{"compound": "InGa3TeSe3", "space_group": "#156", "system": "I_Te, 1 of 4 replaced", "method": "HSE06+D3(BJ)", "remark": "doubtful: it includes the strain energy of another functional's geometry", "ΔE_sub [eV]": 0.8}
{"compound": "HfZr2Se3Te3", "space_group": "#156", "system": "Bi_Te (site 3 of 3), 1 of 12 replaced", "method": "optPBE-vdW", "remark": "doubtful: it includes the strain energy of another functional's geometry", "ΔE_sub [eV]": 1.5}
{"compound": "Ti4GaN2", "space_group": "#63", "system": "Ge_Ga, 1 of 6 replaced", "method": "SevenNet-0 (machine-learned potential)", "ΔE_sub [eV]": -0.5}
{"compound": "SrCa5Te6", "space_group": "#12", "system": "Se_Te (site 1 of 2), 1 of 18 replaced", "method": "r2SCAN meta-GGA", "ΔE_sub [eV]": -0.6}
{"compound": "MgCd3Te4", "space_group": "#38", "system": "S_Te (next to 2 Cd and 2 Mg), 1 of 16 replaced", "method": "r²SCAN+SOC", "remark": "doubtful: it includes the strain energy of another functional's geometry", "ΔE_sub [eV]": -0.6}
{"compound": "B3 ZnO", "system": "Br_O, 1 of 16 replaced", "method": "MACE-MPA-0+D3(BJ) (machine-learned potential)", "ΔE_sub [eV]": 2.2}
{"compound": "Ca4NAsTe", "space_group": "#63", "system": "P_As, 1 of 4 replaced", "method": "HSE06 hybrid DFT", "ΔE_sub [eV]": 0.3}
{"compound": "MgIr4Zn2Ga", "space_group": "#123", "system": "Ge_Ga, 1 of 4 replaced", "method": "HSE06 hybrid DFT", "remark": "doubtful: it includes the strain energy of another functional's geometry", "ΔE_sub [eV]": -0.2}
{"compound": "BaP3", "space_group": "#14", "system": "K_Ba, 1 of 8 replaced", "method": "optB88-vdW", "remark": "doubtful: it includes the strain energy of another functional's geometry", "ΔE_sub [eV]": 2.1}
{"compound": "β-HgS", "system": "P_S, 1 of 16 replaced", "method": "SevenNet-0 (machine-learned potential)", "ΔE_sub [eV]": 0.8}
{"compound": "RuCo2Ni2Al5", "space_group": "#8", "system": "Ag_Co (14-fold site), 1 of 6 replaced", "method": "r2SCAN meta-GGA", "remark": "doubtful: it includes the strain energy of another functional's geometry", "ΔE_sub [eV]": 1.5}
{"compound": "CuBC4N4", "space_group": "P-43m", "system": "Ga substituting for N, 1 in 16", "method": "DFT (PBEsol)", "ΔE_sub [eV]": 4.5}
{"compound": "Cd3SnSe4", "space_group": "#121", "system": "In_Sn, 1 of 4 replaced", "method": "DFT-LDA", "remark": "doubtful: it includes the strain energy of another functional's geometry", "ΔE_sub [eV]": -0.4}
{"compound": "Y3RhIn2Al3", "space_group": "P31m", "system": "Fe substituting for Al, 1 in 9", "method": "HSE06 hybrid DFT", "ΔE_sub [eV]": 1.3}
{"compound": "B1 ScS", "system": "Zn_Sc, 1 of 16 replaced", "method": "DFT (PBEsol)", "ΔE_sub [eV]": 3.1}
{"compound": "hexagonal LiO", "space_group": "#194", "system": "Ta_Li (site 2 of 2), 1 of 16 replaced", "method": "DFT (PBEsol)", "remark": "doubtful", "ΔE_sub [eV]": -6.9}